| formula | case | functional | remark | result |
|---|---|---|---|---|
| uncoated rutile-phase TiO2(110) | ordered monolayer of the carboxylic acid C3H6O2 (R-COOH → RCOO* + H*, R = ethyl, H* on a surface anion), surface density 5.23 molecules per nm², 2 in each cell | rev-vdW-DF2 | not checked against measurements; sensitive to the slab's thickness; not every molecule is bonded to the surface; protons moved, so the layer isn't quite the equation's product | reaction energy per molecule (from the uncoated surface and the gas, negative if favourable) -1.46 eV; reaction energy per area (from the uncoated surface and the gas, negative if favourable) -7.6 eV/nm² |
| bare Ir(111) surface | ordered monolayer of the carboxylic acid C12H24O3 (R-COOH → RCOO* + ½ H2, R = 11-hydroxyundecyl), surface density 3.93 molecules per nm², 1 in each cell | BEEF-vdW on rev-vdW-DF2 geometries | not checked against measurements; a thicker slab probably binds a little more strongly | reaction energy per molecule (from the uncoated surface and the gas, negative if favourable) -1.13 eV |
| bare Pt(111) | ordered monolayer of the carboxylic acid C13H23F3O2 (R-COOH → RCOO* + ½ H2, R = 12,12,12-trifluorododecyl), 5 molecules per nm², 1 per cell | BEEF-vdW on rev-vdW-DF2 geometries | not checked against measurements | reaction energy per molecule (from the uncoated surface and the gas, negative if favourable) -0.57 eV; work function of the uncoated surface 5.92 eV |
| bare Ag(111) surface | ordered monolayer of the carboxylic acid C7H6O2 (R-COOH → RCOO* + ½ H2, R = phenyl), surface density 3.97 molecules per nm², 2 in each cell | rev-vdW-DF2 | not checked against measurements | reaction energy per molecule (from the uncoated surface and the gas, negative if favourable) -0.57 eV; reaction energy per area (from the uncoated surface and the gas, negative if favourable) -2.3 eV/nm²; work function of the uncoated surface 4.78 eV |
| bare Rh(111) surface | ordered monolayer of the thiol C6H6S (R-SH → RS* + ½ H2, R = phenyl), surface density 4.6 molecules per nm², 2 in each cell | BEEF-vdW on rev-vdW-DF2 geometries | not checked against measurements | reaction energy per molecule (from the uncoated surface and the gas, negative if favourable) -1.50 eV; work function of the uncoated surface 5.36 eV |
| bare Al(111) | ordered monolayer of the phosphonic acid C8H19O3P (R-PO(OH)2 → RPO3* + H2, R = octyl), 4.84 molecules per nm², 1 per cell | BEEF-vdW on rev-vdW-DF2 geometries | not checked against measurements; a thicker slab binds a little more weakly; the molecules pull a cation off the surface, and may etch it | reaction energy per molecule (from the uncoated surface and the gas, negative if favourable) -4.14 eV |
| clean hexagonal La2O3(0001) | ordered monolayer of the carboxylic acid C7H6O2 (R-COOH → RCOO* + H*, R = phenyl, H* on a surface anion), surface density 3.74 molecules per nm², 2 in each cell | optB88-vdW on rev-vdW-DF2 geometries | not checked against measurements; includes a rearrangement of the surface | reaction energy per molecule (from the uncoated surface and the gas, negative if favourable) -2.40 eV |
| bare Ni(111) surface | ordered monolayer of the alkyne C14H26 (R-C≡CH → RCC* + ½ H2, R = dodecyl), surface density 3.85 molecules per nm², 1 in each cell | BEEF-vdW on rev-vdW-DF2 geometries | not checked against measurements | reaction energy per molecule (from the uncoated surface and the gas, negative if favourable) -2.07 eV; work function of the uncoated surface 5.28 eV |
| bare Ta(110) surface | ordered monolayer of the alcohol C18H38O (R-OH → RO* + ½ H2, R = octadecyl), surface density 5.21 molecules per nm², 2 in each cell | BEEF-vdW on rev-vdW-DF2 geometries | not checked against measurements | reaction energy per molecule (from the uncoated surface and the gas, negative if favourable) -2.98 eV; work function of the uncoated surface 5.01 eV |
| bare Au(111) surface | ordered monolayer of the carboxylic acid C13H23F3O2 (R-COOH → RCOO* + ½ H2, R = 12,12,12-trifluorododecyl), surface density 3.92 molecules per nm², 2 in each cell | r2SCAN+rVV10 on rev-vdW-DF2 geometries | not checked against measurements; without the herringbone reconstruction | reaction energy per molecule (from the uncoated surface and the gas, negative if favourable) -0.75 eV; work function of the uncoated surface 5.30 eV |
| clean (10-10) facet of GaN | ordered monolayer of the carboxylic acid C7HF5O2 (R-COOH → RCOO* + H*, R = pentafluorophenyl, H* on a surface anion), surface density 4.06 molecules per nm², 2 in each cell | rev-vdW-DF2 | not checked against measurements | reaction energy per molecule (from the uncoated surface and the gas, negative if favourable) -3.56 eV; reaction energy per area (from the uncoated surface and the gas, negative if favourable) -14.4 eV/nm² |
| uncoated rutile-phase SnO2(110) | ordered monolayer of the sulfonic acid C6H6O3S (R-SO3H → RSO3* + H*, R = phenyl, H* on a surface anion), surface density 4.66 molecules per nm², 2 in each cell | r2SCAN+rVV10 on rev-vdW-DF2 geometries | not checked against measurements; sensitive to the slab's thickness; not every molecule is bonded to the surface | reaction energy per molecule (from the uncoated surface and the gas, negative if favourable) -2.55 eV |
| m-ZrO2(-111) (hydroxylated, 4.5 bridging OH per nm²) | ordered monolayer of the aminosilane C14H16F17NSi (O-H* + R-SiMe2(NMe2) → O-SiMe2R* + HNMe2, R = 1H,1H,2H,2H-perfluorodecyl), surface density 2.25 molecules per nm², 1 in each cell | rev-vdW-DF2 | not checked against measurements | reaction energy per molecule (from the uncoated surface and the gas, negative if favourable) -1.46 eV; reaction energy per area (from the uncoated surface and the gas, negative if favourable) -3.3 eV/nm² |
| (110) face of Si with one Si–H bond per top-layer atom | ordered monolayer of the alkene C6H12 (Si-H* + R-CH=CH2 → Si-CH2CH2R*, R = butyl), surface density 3.19 molecules per nm², 2 in each cell | r2SCAN+rVV10 on rev-vdW-DF2 geometries | not checked against measurements | reaction energy per molecule (from the uncoated surface and the gas, negative if favourable) -1.66 eV |
| α-quartz SiO2(10-10) with 7.6 vicinal silanols per nm² | ordered monolayer of the silanetriol C10H7F17O3Si (O-H* + R-Si(OH)3 → O-Si(OH)2R* + H2O, R = 1H,1H,2H,2H-perfluorodecyl), surface density 3.82 molecules per nm², 1 in each cell | BEEF-vdW on rev-vdW-DF2 geometries | not checked against measurements; the silanes aren't cross-linked | reaction energy per molecule (from the uncoated surface and the gas, negative if favourable) -1.06 eV |
| bare ZnO(10-10) in the wurtzite structure | ordered monolayer of the carboxylic acid C12H22O2 (R-COOH → RCOO* + H*, R = undec-10-enyl, H* on a surface anion), surface density 3.98 molecules per nm², 2 in each cell | BEEF-vdW on rev-vdW-DF2 geometries | not checked against measurements | reaction energy per molecule (from the uncoated surface and the gas, negative if favourable) -2.49 eV |